Calculated properties

Ca2Al4SeS7 (Pm, monoclinic) by HISS (remark: doubtful: it includes the strain energy of another functional's geometry) -> energy of mixing from CaAl2Se4 and CaAl2S4 in the Cccm structure 4.856 meV/atom